Computed values

Calculations on PbWSe4 (P2/m) with rev-vdW-DF2 yield a formation energy of -0.23 eV per atom.
With DFT (PBE), we obtain for Al₇P₂As₅ (R3m) ((0001) in-plane biaxial strain of +1%) a volume of 23.1 A^3/atom.
Calculations on PbSi3C2Ge2 (P3m1) with DFT (PBEsol) yield a mass density of 5.915 g/cc, an average nearest-neighbor distance of 2.151 angstrom, an a-axis lattice constant of 3.164 angstrom, a unit cell dimension c of 14.91 angstrom and an average distance from the Pb site to its first coordination shell of 2.442 angstrom.
With DFT (PBE), we obtain for a sheet of Sb2SeTe2 (+2.25% biaxial strain in its plane) (remark: doubtful) a theoretical Eg (direct) of 0.943 eV.